First-principles data

| compound | space group | system | theory | remark | substitution energy [eV] |
|---|---|---|---|---|---|
| monoclinic HgCdMgTe3 | Cm | Cu_Hg defect, 1 in every 6 substituted | DFT (r2SCAN) | - | 0.8 |
| HP2-SiS2 | - | Fe_Si defect (site 2 of 3), 1 in every 12 substituted | DFT (LDA) | doubtful: it includes the strain energy of another functional's geometry | 2.3 |
| InGa2As2Sb | I-4m2 | Si substituting for Ga, 1 in 10 | TM | doubtful: it includes the strain energy of another functional's geometry | 0.9 |
| Ga6Al2As7Sb | Pmm2 | N substituting for As (site 3 of 4), 1 in 14 | PET-MAD-S 1.6 (machine-learned potential) | - | 1.0 |
| tetragonal La4Ge2As | I-42d | Ga_Ge defect, 1 in every 8 substituted | r2SCAN+SOC | doubtful: it includes the strain energy of another functional's geometry | 0.9 |
| hexagonal MoN | P6_3/mmc | Fe_Mo defect (site 2 of 2), 1 in every 16 substituted | DFT (LDA) | doubtful: it includes the strain energy of another functional's geometry | 1.8 |
| ZrPdGe | Pnma | Sn substituting for Ge, 1 in 8 | DFT (PBEsol) | doubtful: it includes the strain energy of another functional's geometry | 1.1 |
| monoclinic ordered Sc0.2In0.8N | Cm | Sn_In defect (site 4 of 4), 1 in every 12 substituted | DFT (LDA) | doubtful: it includes the strain energy of another functional's geometry | 0.2 |
| ilmenite-type ZnGeO3 | R-3 | Cd_Zn defect, 1 in every 8 substituted | hybrid DFT (HSE06) | doubtful: it includes the strain energy of another functional's geometry | 1.1 |
| Mg3Sc9O2 | P-3m1 | Cu substituting for Mg (site 2 of 2), 1 in 6 | hybrid DFT (HSE06) | doubtful: it includes the strain energy of another functional's geometry | -0.1 |
| A15 Nb3Ge | Pm-3n | V substituting for Nb, 1 in 24 | r2SCAN+rVV10 | - | 0.2 |
| monoclinic CsSbF4 | C2 | O_F defect (1-fold site), 1 in every 16 substituted | r2SCAN+D3(BJ) | - | 2.5 |
| trigonal Bi2Sb4Se3Te6 | P3m1 | Pb_Bi defect (next to 6 Te), 1 in every 6 substituted | r2SCAN+rVV10 | - | 0.0 |
| Ca2Pt3InGa4 | C222 | Zn substituting for Ga (site 1 of 3), 1 in 12 | optB88-vdW | doubtful: it includes the strain energy of another functional's geometry | 0.3 |
| monoclinic ordered Zr0.5Ti0.5Te2 | P2/m | Bi_Zr defect, 1 in every 4 substituted | hybrid DFT (HSE06) | doubtful: it includes the strain energy of another functional's geometry | 3.1 |
| Sc4PdNi2Cu | R-3m | Zn substituting for Pd, 1 in 4 | r2SCAN+SOC | doubtful: it includes the strain energy of another functional's geometry | 1.1 |
| cubic WTa15 | Pm-3m | vanadium-on-Ta substitution (site 1 of 4), 1 in every 30 substituted | hybrid DFT (HSE06) | - | 0.4 |
| Ba3Mg4Zn4 | I-42m | La substituting for Ba, 1 in 9 | vdW-DF-C09 | doubtful: it includes the strain energy of another functional's geometry | -0.1 |
| cubic CuMoTiZr | F-43m | Cr_Ti defect, 1 in every 8 substituted | DFT (r2SCAN) | doubtful | 1.1 |
| orthorhombic Ga4InPt3La2 | C222 | Cd_Ga defect (site 1 of 3), 1 in every 12 substituted | hybrid DFT (HSE06) | - | 1.2 |
| monoclinic ordered Ta0.25Nb0.75P | Cm | Zr_Ta defect (site 2 of 2), 1 in every 4 substituted | PET-MAD-S 1.6 (machine-learned potential) | - | -0.8 |
| tetragonal HgK2SiTe4 | I-42m | Al_Hg defect, 1 in every 4 substituted | r2SCAN+SOC | - | -0.2 |
| trigonal ordered GaTe0.25S0.75 | P3m1 | Bi_Te defect, 1 in every 4 substituted | r2SCAN+D4 | doubtful | 1.1 |
| CaMgNi2In4 | Amm2 | Ba substituting for Ca, 1 in 4 | BEEF-vdW | doubtful: it includes the strain energy of another functional's geometry | 0.4 |
| tetragonal Al3SrSi | I4mm | Ge_Si defect, 1 in every 5 substituted | optB88-vdW | doubtful: it includes the strain energy of another functional's geometry | -0.2 |
| cubic TaTl3S4 | I-43m | Pb_Tl defect, 1 in every 12 substituted | DFT (r2SCAN) | - | 1.4 |
| orthorhombic VCaNaO4 | Cmcm | Mo_V defect, 1 in every 4 substituted | hybrid DFT (HSE06) | doubtful: it includes the strain energy of another functional's geometry | 3.2 |
| tetragonal Al2GaAsSb2 | I-4m2 | Si_Ga defect, 1 in every 5 substituted | DFT (r2SCAN) | - | 1.7 |
| ferroelectric NbLiO3 | - | H_Li defect, 1 in every 14 substituted | WC | doubtful: it includes the strain energy of another functional's geometry | 2.4 |
| akimotoite (MgSiO3) | R-3 | H_O defect, 1 in every 42 substituted | hybrid DFT (HSE06) | - | 7.5 |
| rhombohedral ZnCd2S2Se | R3 | I_Se defect (next to 4 Cd), 1 in every 4 substituted | DFT (r2SCAN) | - | 1.6 |
| RuNi3Al4 | P4/mmm | Fe substituting for Ni (next to 8 Al and 6 Ni), 1 in 12 | DFT (r2SCAN) | - | 0.7 |